Simulation summary

CaLaGaGe [Amm2, No. 38] by r2SCAN → energy of formation -0.79 eV/atom
Ni4S [P-42_1c, No. 114] by r2SCAN → energy of formation -0.10 eV/atom
ZrI2 [P-3m1, No. 164] by OFR2 (remark: doubtful: it includes the strain energy of another functional's geometry) → energy of formation -1.05 eV/atom; vs experiment: ZrI2 (phase not stated): formation enthalpy -259 kJ/mol (298 K)
PtNb2Te6 [C2/m, No. 12] by r2SCAN+rVV10 (remark: doubtful: it includes the strain energy of another functional's geometry) → energy of formation -0.48 eV/atom
CdTa2Mo [P4/mmm, No. 123] by LAK → energy of formation 0.11 eV/atom
Mn2AlIn [P4/mmm, No. 123] by SevenNet-0 (machine-learned potential) → energy of formation 0.03 eV/atom
Ag3AsS4 [I-42m, No. 121] by LDA (remark: doubtful: it includes the strain energy of another functional's geometry) → energy of formation -0.10 eV/atom
MgAl2Nb6C3 [Cc, No. 9] by MS-PBEl (remark: doubtful: it includes the strain energy of another functional's geometry) → energy of formation -0.47 eV/atom
Ru4Co2PdNi [Amm2, No. 38] by r2SCAN (remark: doubtful) → energy of formation 0.20 eV/atom
Ga2STe2 [Imm2] by LDA → energy of formation -0.41 eV/atom
TiFe3Cd2 [P4/mmm, No. 123] by PET-OMat-S (machine-learned potential) → energy of formation 0.16 eV/atom
Ru7Co [Fm-3m, No. 225] by RPA@PBEsol (remark: doubtful: it includes the strain energy of another functional's geometry) → energy of formation 0.16 eV/atom
Ru2Rh2Cu2AlGa [P4mm, No. 99] by PBEsol → energy of formation -0.18 eV/atom
Cd2Be4Se3Te3 [P3m1, No. 156] by LDA (remark: doubtful: it includes the strain energy of another functional's geometry) → energy of formation -0.42 eV/atom
C7H3F2Sb [P2_1/m, No. 11] by SevenNet-l3i5+D3(BJ) (machine-learned potential) → energy of formation -0.11 eV/atom
LaLu5IrSe2 [Amm2, No. 38] by BEEF-vdW (remark: doubtful: it includes the strain energy of another functional's geometry) → energy of formation -0.77 eV/atom
SrAl2SnO6 [P-3m1, No. 164] by MACE-MPA-0+D3(BJ) (machine-learned potential) → energy of formation -2.60 eV/atom
TiTaO4 [P2/c, No. 13] by PBEsol → energy of formation -2.92 eV/atom
WPd6Ga [P4/mmm, No. 123] by PBEsol → energy of formation -0.29 eV/atom
NaSnCl3 [Pm] by LDA → energy of formation -1.44 eV/atom
In4PSb3 [R3m, No. 160] by rMS-RPBEl (remark: doubtful: it includes the strain energy of another functional's geometry) → energy of formation -0.10 eV/atom
CuInSn [R-3m] by r2SCAN → energy of formation -0.01 eV/atom
KAgC2 [P42/mmc] by LDA → energy of formation 0.52 eV/atom
RhCo2Ni2Al5 [P4/mmm, No. 123] by LAK (remark: doubtful: it includes the strain energy of another functional's geometry) → energy of formation -0.62 eV/atom